DFT results

r2SCAN+U shifted to the HSE06 gap run on triclinic Cu2NiV3P6O24 [P1] finished: refractive index at 45° from [001] at a wavelength of 589 nm = 1.92, index of refraction at 58° to the a-axis for a wavelength of 589 nm = 2.04, refractive index at 589 nm for light polarized at 35° to b = 2.16
r2SCAN run on MgPd2Ga2 [P4/mbm] finished: Im ε_inter at ħω = 3 eV = 9.5, Im ε_inter at ħω = 5 eV = 6.8
HSE06 run on orthorhombic FeBiSr2O5 [Cmc21] finished: maximum absolute site-projected moment within Fe spheres = 3.71 Bohr magnetons, maximum absolute site-projected moment within O spheres = 0.23 Bohr magnetons
r2SCAN+U+rVV10 run on monoclinic VPbCa2Cl8 [P2/m] finished: electron effective mass = 3.80 mₑ